WNi in P4/mmm, -1.6% biaxial strain in the (001) plane by r2SCAN meta-GGA => strain normal to the (001) plane 2.121 %
Ag6AuPd in P4/mmm, -2.4% biaxial strain in the (001) plane by r2SCAN meta-GGA => strain normal to the (001) plane 3.403 %
Ba2Mn2Sb3Bi in I4mm, +1.5% biaxial strain in the (001) plane by DFT (PBE) => strain normal to the (001) plane -1.308 %
ordered HfSn0.25Ge0.25Si0.5O4 in P-4m2, +1.5% biaxial strain in the (001) plane by DFT (PBE) => strain normal to the (001) plane -1.004 %
BiNi2Y5 in I4/mcm, -1.2% biaxial strain in the (001) plane by DFT (PBEsol) => strain normal to the (001) plane 1.963 %
InAlSb2 in P-4m2, +1.5% biaxial strain in the (001) plane by DFT (PBEsol) => strain normal to the (001) plane -1.624 %
Ga2Zr3 in P4/mbm, +0.75% biaxial strain in the (001) plane by DFT (PBEsol) => strain normal to the (001) plane -1.115 %
TiZrLaKO6 in I-4, +1.5% biaxial strain in the (001) plane by r2SCAN meta-GGA => strain normal to the (001) plane -1.012 %